Calculations on v_Cd in Cd4Te3S in Pmn21, No. 31 (site 4b, x/a = 0.23, y/b = 0.68, z/c = 0.0) with r²SCAN+rVV10 with HSE06 band edges (remark: further charges may be stable) yield a (-2/-1) level relative to the valence band maximum of 0.81 eV and a (-2/-1) level's depth below the conduction band minimum of 0.83 eV.
Calculations on β-TiFeH(101) surface in Pmma, No. 51 (outermost layer a half layer of H, subsurface Fe) with r²SCAN yield a surface energy of 2.22 J m⁻².
With r²SCAN with HSE06 band edges, we obtain for Si_P in IrPTe in Pbca, No. 61 (growth conditions most conducive to defect formation) a formation energy (charge 0, Fermi level at VBM) of 1.20 eV and a formation energy (charge -1, Fermi level at VBM) of 1.21 eV.
With HSE06, we obtain for the (010) surface of Rb2LiVCl6 in C2/m (ending in 2 Cl over Rb2LiVCl2, from the bulk band edges) an EA of 4.71 eV.
Calculations on the (001) surface of C12H10Cl3N2Sb in P-1 (ending in Cl over H2Cl) with r²SCAN+rVV10 yield an outward relaxation of surface Cl atoms relative to the slab center of 0.08 Å.
Calculations on the (112) facet of Cu4TiTe4 (copper titanium telluride) in I-42m, No. 121 (outermost layer Ti, subsurface 4 Te, from the bulk band edges) with HSE06 yield an EA of 3.01 eV.
With r²SCAN with HSE06 band edges, we obtain for Ru_Nb in rhombohedral LiNbO3 in R3c, No. 161 (remark: further charges may be stable) a no. of unpaired electrons for defect charge +3 of 0.00, a no. of unpaired electrons for defect charge +2 of 1, a no. of unpaired electrons for defect charge +1 of 2, a no. of unpaired electrons for defect charge 0 of 3, a no. of unpaired electrons for defect charge -1 of 2 and a no. of unpaired electrons for defect charge -2 of 1.
Calculations on a randomly mixed alloy of NiZn0.762Sc0.238Sb in F-43m, No. 216 with r²SCAN yield a mean nearest-neighbour Ni–Zn distance of 2.56 Å and a mean nearest-neighbour Ni–Sc distance of 2.61 Å.
With r²SCAN+U+rVV10, we obtain for Ge2MoF8 in P-1, No. 2 a net moment μ_net of the free-standing layer of 2 μB per formula unit, a monolayer thickness between outermost atomic centers of 2.69 Å, a stacking period per layer in the parent crystal of 4.68 Å and a minimum interlayer atom–atom distance of 2.87 Å.
With HSE06, we obtain for the Al_Si-La_Zr complex in zircon-type ZrSiO4 a metastable (-1/0) level relative to the valence band maximum of 0.57 eV and a metastable (-1/0) level's depth below the conduction band minimum of 5.88 eV.
Calculations on the (10-1) surface of Ag2Cr2O7 in P-1 (ending in O (out of CrO) over O, O, Cr (out of CrO) and CrO, from the bulk band edges) with HSE06 yield an ionization potential (IP) of 8.18 eV.
Calculations on N on O's site in rutile GeO2 in P42/mnm with HSE06 yield a (-1/0) level relative to the valence band maximum of 2.26 eV and a (-1/0) level's depth below the conduction band minimum of 1.49 eV.
Calculations on Bi_S in 2H-MoS2 with HSE06 yield a (-1/0) level relative to the valence band maximum of 0.25 eV and a (-1/0) level's depth below the conduction band minimum of 1.21 eV.
Calculations on Sr_Ag in Ag2SnTeS2 in Imm2, No. 44 with r²SCAN+rVV10 with HSE06 band edges yield a (0/+1) level relative to the valence band maximum of 0.93 eV and a (0/+1) level's depth below the conduction band minimum of 0.01 eV.
Calculations on F_Te in Ag2Al2TeSe3 in C2, No. 5 with r²SCAN+rVV10 with HSE06 band edges yield a (-1/+1) level relative to the valence band maximum of 1.42 eV and a (-1/+1) level's depth below the conduction band minimum of 0.78 eV.
Calculations on the (001) surface of Sb16Se21S3 in P-1 (ending in 4 Se over 4 Sb, from the bulk band edges) with HSE06 yield an ionization potential (IP) of 5.49 eV.
Calculations on v_Y in Y4Hf3O12 (yttrium hafnium oxide) in P-1, No. 2 (2i site at (0.11, 0.13, 0.4), under the growth conditions most favorable for the defect) with r²SCAN with HSE06 band edges yield a formation energy with the Fermi level at midgap of 1.31 eV.
Calculations on F_O in Mg2ZnO3 (magnesium zinc oxide) in Cmc21, No. 36 (crystallographic site 4a located at 0, 0.33, 0.89) with r²SCAN with HSE06 band edges yield a (0/+1) level relative to the valence band maximum of 4.19 eV and a (0/+1) level's depth below the conduction band minimum of 0.11 eV.
Calculations on InGeSbO6(100) surface in P42nm, No. 102 (outermost layer 2 O, subsurface O, from the bulk band edges) with r²SCAN yield an EA of 6.73 eV.
With HSE06, we obtain for Mn_i migration in diamond-cubic C (neutral charge state, unpaired electrons: 1) (remark: If the spin changes on the way, to 3 unpaired electrons, the barrier in r2SCAN could be as low as 1.38 eV; If the spin changes on the way, to 3 unpaired electrons, the barrier in HSE06 could be as low as 0.82 eV) a three-dimensional migration energy of 1.36 eV.
Calculations on Er_Ca in CaAcAgTe3 (calcium actinium silver telluride) in P21/m, No. 11 (growth conditions most conducive to defect formation) with r²SCAN+rVV10 with HSE06 band edges yield a formation energy with the Fermi level at midgap of -0.11 eV.
With r²SCAN with HSE06 band edges, we obtain for F_S in CdZn4Se4S in Imm2, No. 44 (growth conditions most conducive to defect formation) a formation energy (charge +1, Fermi level at VBM) of -0.54 eV, a formation energy (charge 0, Fermi level at VBM) of 1.44 eV and a formation energy (charge -1, Fermi level at VBM) of 2.97 eV.
Calculations on a self-trapped electron in Zn4TeSe3 in R3m with r²SCAN+rVV10 (remark: no self-trapped carrier was found) yield an E_ST of 0.00 eV.
Calculations on O on P's site in BeGeP2 in I-42d with r²SCAN with HSE06 band edges yield a zero-phonon line energy E_ZPL for capture of a hole by the defect with charge -1 of 1.05 eV, a Franck-Condon shift d_FC for capture of a hole by a center of charge -1 of 0.35 eV, an average phonon energy for hole capture in charge state -1 of 36 meV, a Huang–Rhys factor (lower bound) for hole capture in the -1 charge state of 9.8, a classical barrier ΔE_b for non-radiative hole capture in the -1 charge state of 0.35 eV and a PL peak position for radiative hole capture by the -1 charge state of 0.70 eV.
With r²SCAN+rVV10 with HSE06 band edges, we obtain for La_Sr in SrBi2O4 (strontium bismuth oxide) in C2/m, No. 12 (growth conditions most conducive to defect formation) (remark: further charges may be stable) a formation energy (charge +1, Fermi level at VBM) of -2.34 eV and a formation energy (charge 0, Fermi level at VBM) of 1.36 eV.
Calculations on the (110) surface of Tb3Tl5 in Cmcm (ending in half a plane of Tl over Tl) with r²SCAN yield a vacuum work function of 3.75 eV.
With HSE06, we obtain for thiospinel CoRh2S4(100) surface in Fd-3m, No. 227 (outermost layer Co, subsurface 2 S, from the bulk band edges) an EA of 4.65 eV.
Calculations on Mn_Si in BaSi6ON8 in Imm2, No. 44 (Wyckoff position 8e at (0.2, 0.34, 0.97)) with HSE06 yield a (-3/-2) level relative to the valence band maximum of 5.58 eV and a (-3/-2) level's depth below the conduction band minimum of 0.04 eV.
Calculations on the (131) surface of Mg5CdO6 in C2/m (ending in O over Mg5CdO4, from the bulk band edges) with HSE06 yield an EA of 0.99 eV.
With r²SCAN, we obtain for alpha-P3N5(110) surface in C2/c, No. 15 (outermost layer a half layer of P2N4, subsurface P, from the bulk band edges) an EA of 2.18 eV.
With HSE06, we obtain for Va_O in RbVO(P2O7) in P21/c, No. 14 (Wyckoff position 4e at (0.04, 0.02, 0.9)) (remark: further charges may be stable) a (+1/+2) level relative to the valence band maximum of 0.36 eV, a (+1/+2) level's depth below the conduction band minimum of 3.13 eV, a (0/+1) level relative to the valence band maximum of 2.22 eV and a (0/+1) level's depth below the conduction band minimum of 1.27 eV.
With HSE06, we obtain for the (0001) surface of BaCa2Sb2 in P-3m1 (ending in Ca over Sb, from the bulk band edges) an ionization potential (IP) of 3.38 eV.